{"compound": "NiPd8Al2", "space_group": "Immm", "method": "r²SCAN", "mean Ni Bader volume [Å³]": 11.3, "mean Pd Bader volume [Å³]": 17.3, "mean Al Bader volume [Å³]": 5.9}
{"compound": "YScRu", "space_group": "P-62m", "method": "r²SCAN", "Y 4d partial density of states at the Fermi level per eV per Y atom": 0.17, "Sc 3d partial density of states at the Fermi level per eV per Sc atom": 0.26, "Ru 4d partial density of states at the Fermi level per eV per Ru atom": 0.12}
{"compound": "cubic Ag3Bi4O12", "space_group": "Im-3, cubic", "method": "r²SCAN", "⟨q_Bader⟩(Ag) [e]": 1.15, "⟨q_Bader⟩(Bi) [e]": 2.26, "⟨q_Bader⟩(O) [e]": -1.04}
{"compound": "tetragonal PbMn(SO4)2", "space_group": "P43212, tetragonal", "method": "r2SCAN+U", "calculated minimum direct band gap [eV]": 4.68, "bandgap calculated with spin–orbit coupling (SOC) [eV]": 3.95}
{"compound": "triclinic C15H12ClF2N3O3", "space_group": "P-1, triclinic", "method": "r2SCAN+rVV10", "energy separation between the two highest valence bands [eV]": 0.26}
{"compound": "tetragonal TiNi9Zn2", "space_group": "P4/mmm, tetragonal", "method": "r²SCAN", "small-sphere absorption in water over the 400–700 nm range [μm²/μm³]": 13, "small-sphere absorption in water over the 700–1350 nm range [μm²/μm³]": 2.7}
{"compound": "WMo2Ga8", "space_group": "C2/m", "method": "r²SCAN", "real part ε_1 of the complex permittivity for 633 nm light": 24, "imaginary permittivity ε″ at 633 nm": 19}
{"compound": "triclinic RbCr2F12", "space_group": "P1, triclinic", "method": "r2SCAN+U+rVV10", "V_zz(Rb) [×10²¹ V/m²]": 1.60, "asymmetry parameter η of the Rb EFG tensor": 0.20, "magnitude of e²qQ/h at the Rb site [MHz]": 5.18, "highest zero-field quadrupole resonance frequency of the Rb nuclei [MHz]": 2.61}